GGA-PBEsol gives In3PAs2 (#6) (Pm-type order, 50% pairs of dissimilar atoms) a formation energy from the elements of -0.19 eV/atom. MACE-MPA-0 (machine-learned potential) predicts that Ti2MnFeNi2Al2 (#115) has a formation energy from the elements of -0.48 eV/atom.